Computed values

GGA-PBE run on Li3SnC2 (lithium tin carbide) (Imm2, No. 44), at 8 GPa finished: cell volume per atom = 13.8 Å3/atom
GGA-PBE run on TaWMoN3 (tantalum tungsten molybdenum nitride) (R3, No. 146), -1.5% biaxial strain in the (0001) plane (remark: without LO-TO splitting) finished: top zone-centre optical mode = 562 1/cm
GGA-PBEsol run on CdSnSe2 (P-6m2) finished: cell volume per atom = 29.4 Å3/atom
GGA-PBEsol run on niobium monocarbide (NbC) (Fm-3m, No. 225), on the lattice of VC finished: mean NN distance = 2.060 Å, ⟨dNN⟩ (Nb site, 6-fold coordination) = 2.060 Å